Calculated properties

| Compound | Symmetry | Case | Functional | Result | experiment |
|---|---|---|---|---|---|
| hcp Pt | - | (11-20) surface, 9.7 Å slab | DFT (PBEsol) | work function 5.36 eV | Pt (Fm-3m): work function 5.3 eV (electrode metal) |
| PaCl₅ | C2/c | Hf_Pa defect, 16.7% Hf doping | HSEsol | computed widest gap near the Fermi level 2.624 eV; computed gap between filled and empty levels 0.897 eV; net spin moment of the cell 1 μB; largest spin moment on one atom 0.500 μB | - |